Simulation summary

At the r²SCAN+D4 level, C14H4Te12 (P-1) shows a calculated smallest direct gap of 0.668 eV. At the DFT (PBEsol) level, Y4Sb3Bi (Cmmm) shows a volume of 29 Å³/atom.